| formula | case | method | remark | result |
|---|---|---|---|---|
| α-cristobalite SiO2(101) with 2.4 OSiMe3 and 2.4 OH per nm² | Si atom (in a molecule with no bond to the surface; bonded to 3 O and C) of intact adsorbed SiPh(OMe)3, coverage 0.61 per nm² | r²SCAN ΔSCF on r²SCAN+rVV10 geometries | not checked against measurements; one of several forms of this termination | silicon 2p3/2 core-level binding-energy shift relative to Si bonded to 3 O and C in gaseous C6H5Si(OCH3)3 -0.14 eV; initial-state part of the Si 2p3/2 shift (relative to Si bonded to 3 O and C in gaseous SiPh(OMe)3) 0.56 eV; final-state (screening) part of the Si 2p3/2 shift (relative to Si bonded to 3 O and C in gaseous SiPh(OMe)3) -0.70 eV |
| hydroxylated anatase TiO2(001) slab with 4.7 terminally bound OH per nm² of surface | Si atom (in SiH3; bonded to 3 H, and to O of the surface) of the adsorbed product of the step O-H* + SiH3(NiPr2) → O-SiH3* + HNiPr2, coverage 0.78 × 10¹⁴ cm⁻² | PBEsol ΔSCF on r²SCAN+rVV10 geometries | not checked against measurements; the real surface's full reconstruction is left out; the product may have lower forms | ΔBE(Si 2p3/2) vs. Si bonded to 3 H and N in SiH3(NiPr2)(g) 0.20 eV |
| surface-hydroxylated (0001) α-Al2O3 (areal density of bridging OH = 15.3 nm⁻²) | Si atom (in a molecule with no bond to the surface; bonded to 2 N and 2 C) of intact adsorbed SiMe2(NMe2)2, coverage 0.73 × 10¹⁴ cm⁻² | HSE06 ΔSCF on r²SCAN+rVV10 geometries | not checked against measurements | Si 2p3/2 core-electron binding energy shift (ΔCEBE) relative to Si attached to 2 N and 2 C in gaseous (Me2N)2SiMe2 -0.39 eV |
| bare, unpassivated (100) TiN | Si atom (in C2H6ClSi; bonded to 2 C and Cl, and to Ti of the surface) of reacted SiMe2Cl2 (split into C2H6ClSi (on Ti) and Cl (on Ti)), coverage 0.86 × 10¹⁴ cm⁻² | RPBE ΔSCF on r²SCAN+rVV10 geometries | not checked against measurements; other products may be lower | core-level Si 2p3/2 binding-energy shift (relative to Si bonded to 2 C and 2 Cl in gaseous SiMe2Cl2, after adding the adsorbate-free surface's work function) -5.14 eV |
| bare, unpassivated (100) MgO | Si atom (bonded to 2 H and 2 N, and to O of the surface) of intact adsorbed SiH2(NEt2)2, coverage 0.57 × 10¹⁴ cm⁻² | PBEsol ΔSCF on r²SCAN+rVV10 geometries | not checked against measurements | core-electron binding-energy shift, Si 2p3/2, relative to Si bonded to 2 H and 2 N in SiH2(NEt2)2 gas -0.85 eV |
| bare, unpassivated (10-10) GaN | Si atom (bonded to 3 Cl and Si, and to N of the surface) of intact adsorbed Si2Cl6, coverage 1.01 × 10¹⁴ cm⁻² | HSE06 ΔSCF on r²SCAN+rVV10 geometries | not checked against measurements; partly dissociated, with a bond stretched by over 18%; at best metastable, as a reacted form is lower | ΔE_B(Si 2p3/2) relative to Si coordinated by 3 Cl and one Si in Si2Cl6 gas -1.44 eV |
| bare monoclinic HfO2(-111) | Si atom (bonded to 2 H and 2 N, and to O of the surface) of intact adsorbed SiH2(NHtBu)2, coverage 0.76 per nm² | PBEsol ΔSCF on r²SCAN+rVV10 geometries | not checked against measurements; at best metastable, as a reacted form is lower | core-level Si 2p3/2 binding-energy shift (relative to Si bonded to 2 H and 2 N in gaseous SiH2(NHtBu)2) 0.47 eV |